Simulation summary

crystal  space group  case  method  result
χ-WCo<sub>3</sub>  -  biaxial ε<sub>∥</sub> = -3%, (0001) plane  DFT-LDA  density of states N(E) averaged over approximately E<sub>F</sub> ± 0.2 eV 1.041 states/eV per atom; spin polarisation of the electronic states near the Fermi level -0.08 %; highest spin magnetic moment among all atomic sites 0.019 μ_B
HfFe5  F-43m  -  PBEsol+DMFT  largest lasting magnetic moment of any d shell in the paramagnetic regime 2.503 μ_B; largest unscreened (instantaneous) d-shell local moment 2.754 μ_B